crystal & system & method & remark & Hf 4f7/2 binding energy (referenced to the vacuum level of the adsorbate-free surface, calibrated to one measured line) [eV] \\
\hline
bare monoclinic HfO2(001) & surface Hf atom (bonded to 5 O, and to O of the adsorbate; 0.8 Å below the adsorbate-free surface's top heavy atom) beside intact adsorbed CO2, coverage 0.95 per nm² & r²SCAN ΔSCF on r²SCAN+rVV10 geometries & its lab check passed, but had no case like this; the surface is metastable, as it has a lower form; its calibration, in a metal, may not carry over; less sure for a transition metal in a compound & 22.25 \\